Calculated properties

* 5-layer stack of WS2 in AbA BcB CaC AcA BaB stacking, stacking listed bottom to top, anions in uppercase: optB86b-vdW (remark: not checked against measurements) a (fixed at the monolayer value) 3.168 Å, interlayer E_bind (per interface) 25.18 meV Å⁻², electrostatic potential difference (vacuum above minus vacuum below) -57.8 mV, 2D sheet polarization normal to the plane (positive toward the top) -0.512 pC/m
* gas-phase protolysis Rh(MeCp)(chd) + HCl → Rh(chd)Cl + MeCpH, MeCpH: 1-methylcyclopentadiene, chd: 1,3-cyclohexadiene: ωB97M-V//ωB97X-D3(BJ) (remark: this method missed its lab check on activation energies; the saddle lies below the separated products) activation enthalpy at 298 K relative to the separated reactants on the singlet surface 88.6 kJ mol⁻¹
* Ir in Fm-3m, free-standing 1.09 nm thick (110) film, 8 atomic layers: PBEsol on rescaled r²SCAN geometries (remark: this method missed its lab check on elements' work functions) Φ 4.95 eV
* Si-terminated B20 CoSi(201) with a flat, clean surface, slab cut with (Si) as the second layer, 0.37 Å beneath the top one, primitive surface mesh: r²SCAN + Boltzmann transport (remark: this method missed its lab check on pure metals; leaves out conduction by topological surface states; a lower electronic state was found but not used) 1 - p (0 for a specular surface) 0.280, dρ/d(1/t) per surface in the thick-film limit, averaged over transport directions 58.24 μΩ cm nm, surface-scattering contribution to the resistivity–thickness product per surface, thick-film limit, current along [010] 32.99 μΩ cm nm, surface-scattering contribution to the resistivity–thickness product per surface, thick-film limit, current along [102̄] 83.28 μΩ cm nm, diffuse scattering fraction 1 - p before relaxation (0 for specular scattering) 0.262, dρ/d(1/t) per surface in the thick-film limit for specularity parameter p = 0 207.92 μΩ cm nm
* ZrO₂ in P4₂/nmc, tetragonal, point defect Cl_{O}: DD-RSH-CAM (remark: this method missed its lab check) trap level E_t − E_v (+/-) 5.83 eV, trap depth E_c − E_t (+/-) 0.84 eV
* aluminum (110) surface, bare before adsorption, with 2.2 × 10¹⁴ H atoms/cm² adsorbed, removal of one surface atom as AlH(g), surface unit cell of 0.90 nm²: RPBE//r²SCAN+rVV10 (remark: not checked against measurements; an upper bound) ΔE_rem (minimum over sites found, any ligands supplied by the surface) 2.36 eV
* α-cristobalite SiO₂(101) with a surface F concentration of 4.9 × 10¹⁴ atoms/cm², etch step (*O)2SiF2 + HCl(g) → (*O)SiClF2 + *OH (HCl breaking the Si-O back bond; once the site has reacted with 1 HF), 1.63 nm² supercell: transition-state theory on HSE06-D3(BJ)//r²SCAN+rVV10 with a CCSD(T) cluster correction (remark: r2SCAN+rVV10 missed its lab check on barriers) decadic logarithm of the barrier-crossing frequency per vacant site in s⁻¹ from the gas at 1 Torr and 25 °C -23.3, decadic logarithm of the barrier-crossing frequency per vacant site in s⁻¹ from the gas at 1 Torr and 250 °C -12.4, decadic logarithm of the barrier-crossing frequency per vacant site in s⁻¹ from the gas at 1 Torr and 600 °C -6.4, log10(k/s⁻¹) for barrier crossing from the adsorbed state at 25 °C -17.4, log10(k/s⁻¹) for barrier crossing from the adsorbed state at 250 °C -5.4
* NEt3 adsorbed on bare θ-TaN(0001), ending in Ta, coverage 1.12 per nm², intact: rev-vdW-DF2 (remark: the surface is metastable, as it has a lower form) minimum N-Ta distance between adsorbate N and surface Ta 2.48 Å
* 4H-SiC(0001) slab with one H adsorbed on every first-layer Si atom, band of the Si-H stretch of SiH bonded to three C (12 modes per cell), 1.0 nm² supercell: rev-vdW-DF2 mean bond length ⟨r⟩ of the stretching bonds 1.502 Å
* gas-phase dissociation Et2S2⁺ → CH3CH2SSCH2CH2⁺ (rearranged) + H, parent molecule: diethyl disulfide: ωB97M-V//ωB97X-D3(BJ) (remark: not checked against measurements) 0 K dissociation energy 2.63 eV
* amorphous TiO2 with 4.1 OH per nm², reaction O-H* + Ru(EtCp)2 → O-Ru(EtCp)* + EtCpH (Ru(EtCp)2 = bis(ethylcyclopentadienyl)ruthenium) at a full inhibitor layer of aniline (bound by aniline + OH* → C6H6N* + H2O; 2.7 per nm²), less one molecule per cell,, 1.46 nm² cell, gas at 10 Pa: transition-state theory on optB88-vdW//r²SCAN+rVV10 (remark: not checked against measurements; an unconfirmed saddle; one patch of a glass that a learned potential made; the separated products may be too high; with estimated vibrations) base-10 logarithm of the per-site net rate in s⁻¹ at 150 °C, assuming no competing reactions -6.1, base-10 logarithm of the per-site net rate in s⁻¹ at 250 °C, assuming no competing reactions -4.0, base-10 logarithm of the per-site net rate in s⁻¹ at 350 °C, assuming no competing reactions -3.3
* Cu in Fm3̄m, cubic, tellurium on a copper site at a coherent twin boundary (CTB) on (111): DFT-r2SCAN net atomic charge of Te from Bader analysis, site nearest the fault plane -0.15 e, nearest-neighbour distance of Te at the site closest to the fault plane 2.619 Å, net atomic charge of Te from Bader analysis, far from the fault -0.15 e, nearest-neighbor distance of Te far from the fault 2.619 Å, V_rel (far from the fault) 13.5 Å3
* AlN in P63mc, ordered alloy with In on 1 of 8 Al sites, wurtzite structure, neutral Al7InN8 cell of symmetry P3m1, in tension along [0001], other stresses relaxed: DFT-r2SCAN stored elastic energy at 1% elongation 1.1 meV/atom, stored elastic energy at 2.5% elongation 7.1 meV/atom, stored elastic energy at 5% elongation 28.6 meV/atom, stored elastic energy at 7.5% elongation 63.8 meV/atom, stored elastic energy at 10% elongation 110.9 meV/atom, stored elastic energy at 12.5% elongation 167.2 meV/atom
* fifth transition state in the aqueous cleavage of the Si-N bond of Si(NH2)2(OH)-NHSiH3 (a cluster model of silicon nitride) by HF, 3 further explicit waters, etchant at 1 mol/L, associative path; at this point: H transfer: B3LYP-D4/C-PCM Si–N distance to the leaving group 1.901 Å, imaginary frequency (absolute value) 867 1/cm
* gas-phase dissociation Ru(CO)3(tBu-dad)⁻ → Ru(CO)3 + tBu-dad⁻, tBu-dad: 1,4-di-tert-butyl-1,4-diazabutadiene: ωB97M-V//ωB97X-D3(BJ) (remark: not checked against measurements) 0 K dissociation energy 3.51 eV
* fragmentation of an adsorbed star-shaped C4 cluster into adsorbed CCC and a carbon adatom on silicon-terminated NiSi₂(111), star-C4: three bare carbon atoms around a fourth: harmonic transition-state theory on rev-vdW-DF2 (remark: this method missed its lab check on barriers; the surface itself rearranges; the barrier may be far too high, as the path may not begin at the reactant's lowest pose) log₁₀ of the forward rate constant k_f (s⁻¹) at 200 °C 7.2, log₁₀ of the forward rate constant k_f (s⁻¹) at 300 °C 8.4, log₁₀ of the forward rate constant k_f (s⁻¹) at 400 °C 9.2, lg(k_rev/s⁻¹) at 300 °C, site-normalised, unit coverages 1.5